According to r²SCAN-L, a neutral Sc vacancy (V_{Sc}) (next to 2 C and 1 N) in monoclinic Sc4CNSe2 [P2/m, monoclinic] (32-atom cell) has a density of states within about 0.4 eV of the Fermi level of 0.176 states/eV per atom.
At the optPBE-vdW level, Sn on the Pt site (Sn_{Pt}) in L12 VPt3 (1 in 24) shows a density of states within about 0.4 eV of the Fermi level of 1.004 states/eV per atom, a spin polarisation near the Fermi level of 72.83 %, a net spin moment of the cell of 12.85 μB and a largest spin moment on one atom of 1.645 μB.
According to HSE06, a 2D form of W2SeTe3 has a density of states within about 0.4 eV of the Fermi level of 0.124 states/eV per atom.
According to PBEsol, orthorhombic TiMo3 [Immm, orthorhombic] has a density of states within about 0.4 eV of the Fermi level of 0.696 states/eV per atom, a shear modulus (Hill average) of 91.40 GPa, a Young's modulus (Hill average) of 242.6 GPa, a Poisson's ratio (Hill average) of 0.327, a longitudinal speed of sound in a polycrystal of 6.239 km/s and a transverse speed of sound in a polycrystal of 3.164 km/s.
According to r2SCAN, Co substituting for Zn in TaNiCuZn [F-43m] (1 in 8) has a density of states within about 0.4 eV of the Fermi level of 0.490 states/eV per atom, a spin polarisation near the Fermi level of -0.42 %, a net spin moment of the cell of 1.645 μB and a largest spin moment on one atom of 1.959 μB.
At the r²SCAN+SOC level, a neutral Au self-interstitial (Au_{i}) in orthorhombic Ba6Au2Al [Fmmm, orthorhombic] (27-atom cell) shows a density of states within about 0.4 eV of the Fermi level of 0.820 states/eV per atom.
At the LDA level, Ta substituting for Nb (site 1 of 2) in NbIr [Pmma] (1 in 12) shows a density of states within about 0.4 eV of the Fermi level of 0.860 states/eV per atom.
According to HSE06, a neutral La self-interstitial (La_{i}) in tetragonal LaMn4Al8 [I4/mmm, tetragonal] (26-atom cell) (remark: not the ground state) has a density of states within about 0.4 eV of the Fermi level of 0.367 states/eV per atom, a spin polarisation near the Fermi level of -25.24 %, a net spin moment of the cell of 24.91 μB and a largest spin moment on one atom of 3.587 μB.
According to vdW-DF2, Ag on the Tl site (Ag_{Tl}) (site 2 of 2) in orthorhombic AuTlSb [Pna2_1, orthorhombic] (1 in 8) has a density of states within about 0.4 eV of the Fermi level of 0.409 states/eV per atom.
At the PBEsol level, Sn on the Zn site (Sn_{Zn}) (5-fold site) in tetragonal CaZn2Al2 [P4/nmm, tetragonal] (5% Sn) shows a density of states within about 0.4 eV of the Fermi level of 0.334 states/eV per atom.
At the PBEsol level, monoclinic Ta2Nb5V5 [P2/m, monoclinic] shows a density of states within about 0.4 eV of the Fermi level of 1.492 states/eV per atom.
According to r2SCAN, orthorhombic Ag3BiSe4 [Pmn2_1, orthorhombic] has a density of states within about 0.4 eV of the Fermi level of 0.510 states/eV per atom.